Simulation summary

compound; space group; theory; computed min. direct gap [eV]; computed band gap including spin-orbit coupling [eV]; density ρ [g/cm3]; energy above the convex hull of competing phases [meV per atom]
O6PbTeTi; P-31c; r2SCANh; 2.55; 2.51; 6.32; -21